Simulation summary

crystal & symmetry & case & functional & remark & substitution energy E$_{sub}$ [eV] \\
\hline
monoclinic Nb$_{6}$C$_{5}$ & - & In at the Nb position (site 1 of 2), substituted fraction x = 1/18 & r2SCAN & - & 4.52 \\
Zr-Au-Sn compound Zr$_{6}$AuSn & Pm$\bar{3}$, #200 & In at the Sn position, substituted fraction x = 1/4 & vdW-DF-cx & doubtful: it includes the strain energy of another functional's geometry & 0.69 \\